Computed values

[r2SCAN+rVV10] bare (100) face of TiN, surface N atom (bonded to 5 Ti, and to W of the adsorbate; level with the adsorbate-free surface's top heavy atom) beside intact adsorbed WCl5, 0.86 nm⁻² coverage: minimum bond distance r_min(N–Ti) = 2.03 Å, longest N–Ti bond length = 2.16 Å, substrate–adsorbate bond distance d(N–W) = 2.15 Å